We ran HSE06 hybrid DFT on the Σ17 (334)[1-10] symmetric tilt grain boundary in diamond-cubic Si (remark: not checked against measurements; may depend on the cell's size) and found that its excess energy of the grain boundary per unit area is 0.637 J/m2. We ran ωB97X-D3(BJ) on gaseous CFClI (name: chlorofluoroiodomethyl radical) and found that its net Hirshfeld spin population at the Cl site is 0.14 and its net Hirshfeld spin population at the I site is 0.14. When one H2O molecule in amorphous SiO_x (x = 1.75) in a supercell of composition Si40O70 (saddle point at a single cell's diffusion bottleneck, in an Si11O9 ring, centered 2.03 Å from the closest atom of the guest-free glass, closest contact d(H–O) = 1.68 Å) is calculated with r2SCAN+rVV10 (remark: the glass is a bond-switching model), the highest harmonic frequency of the guest (host atoms fixed) is 3870 cm⁻¹, the 2nd highest harmonic frequency of the guest (host atoms fixed) is 3700 cm⁻¹, the guest harm. vib. freq. (3rd highest, glass fixed) is 1570 cm⁻¹, the 4th highest harmonic vibrational wavenumber of the guest in the rigid glass is 600 cm⁻¹, the 5th highest harmonic vibrational wavenumber of the guest in the rigid glass is 430 cm⁻¹ and the 6th highest harmonic vibrational wavenumber of the guest in the rigid glass is 350 cm⁻¹. We ran HSE06 on r2SCAN geometries on Sn-doped 3C-SiC (F-43m) with 6.25% of the C sites substituted (3.0×10²¹ cm⁻³) (neutral dopants arranged periodically, fixed undoped r2SCAN cell, without spin-orbit interaction) (remark: not checked against measurements) and found that its ratio of free-carrier concentration in the host bands to dopant concentration is 0.00, its calculated undoped host band gap is 2.223 eV and its calculated eigenvalue gap between occupied and empty bands of the doped system on the k-mesh used is 0.283 eV. When a Zn atom (neighbours O at 1.95, 1.99 and 2.07 Å; H at 1.61 Å; nearest metal Zn at 2.79 Å; 1.61 Å from the defect) at interstitial H (charge -1; as H on metal; nearest metals Zn at 1.6 Å, In at 2.1 Å, Ga at 2.7 Å, Zn at 2.8 Å and In at 3.2 Å) in amorphous In-Ga-Zn oxide (In:Ga:Zn = 2:1:1) is calculated with HSE06 ΔSCF on r2SCAN geometries (remark: not checked against measurements; a learned potential made the glass; usually not the lowest form at this charge; without the cell's charged background, about 0.2 eV higher per unit of positive charge), the Zn 2p core-level shift (CLS) from the mean Zn binding energy in the pristine film is -0.07 eV. When a surface Si atom (bonded to 3 O, and to O of the adsorbate; 1.3 Å below the adsorbate-free surface's top heavy atom) beside reacted butanal (inserted into a surface Si-O bond) on amorphous SiO2 with a surface OH density of 4.1 nm⁻² (adsorbed at a surface density of 0.69 × 10¹⁴ per cm²) is calculated with r2SCAN on r2SCAN+rVV10 geometries (remark: one small patch, and a learned potential made the glass; the surface is metastable, as it has a lower form; other products may be lower), the net Bader charge of the silicon atom in the ground state is 3.22 e and the net Bader charge of the core-ionized silicon atom, core-hole charge included is 3.49 e. We ran r2SCAN+rVV10//rev-vdW-DF2 on the reaction CH3CH2C(O)CHCHCCHCH* + O* → CH3CH2C(O)CCHCCHCH* + OH* on Mo(110) (remark: not checked against measurements) and found that its ΔE_rxn (species adsorbed separately) is 0.55 eV. When a substitutional antimony impurity at the silicon site in 3C-SiC (F-43m, #216) (+1 charge state, 1 × 10²⁰ defects per cm³, excluding phonon scattering by free carriers) is calculated with PBEsol (partly with r2SCAN force constants) + T-matrix and Boltzmann transport (remark: the same calculation in r2SCAN missed its lab check on dopants that give free carriers; may not be converged in the phonon mesh; from a small supercell, whose images affect the defect strongly), the phonon thermal conductivity at 300 K with the defect's mass mismatch but unchanged force constants is 192 W m⁻¹ K⁻¹.